a single Cs atom on free-standing graphene with a divacancy, 4 rim atoms replaced by N and O in turn (at its landing site) was studied in r2SCAN+rVV10, where its q_Bader(Cs) equals 0.90 e, its μ_Cs (Hirshfeld) equals 0.00 μB, its total spin magnetic moment equals 0.0 μB, its shortest Cs-N distance equals 2.94 Å and its shortest Cs-O distance equals 2.98 Å.